When HgCd3S2Se2 (P3m1) (+1% biaxial strain in the (0001) plane) is calculated with r²SCAN, the lattice constant a is 4.305 Å, the c lattice constant is 13.77 Å, the crystal density is 5.710 g/cm3, the average distance from each atom to its closest neighbor is 2.600 Å, the minimum first-shell coordination distance d_min of Se is 2.644 Å and the longest Se bond length in the first coordination shell is 2.669 Å.